First-principles data

DFT (r2SCAN) run on Mg2Ir3P (space group R-3m) finished: plasma frequency = 3.32 eV, rms Fermi velocity = 4.08 ×10⁵ m/s, resistivity times mean free path = 19.0 ×10⁻¹⁶ Ω m², lowest plasma frequency = 2.81 eV, highest plasma frequency = 4.15 eV, resistivity times mean free path along best axis = 13.3 ×10⁻¹⁶ Ω m²
DFT (r2SCAN) run on Ni2AuIn4 intermetallic (space group No. 166) finished: shear modulus = 27.9 GPa, Young's modulus = 76.0 GPa, Poisson ratio = 0.36, density = 9.32 g/cm³, hydrostatic bulk modulus = 91.9 GPa, universal anisotropy index = 0.73